Calculated properties

| Compound | Symmetry | Functional | Volume [Å³/atom] |
|---|---|---|---|
| GaAu3Ba2 | Pmm2 | MACE-MPA-0 (machine-learned potential) | 29.4 |
| Pb4CaS5 | Immm | DFT-r2SCAN | 26.0 |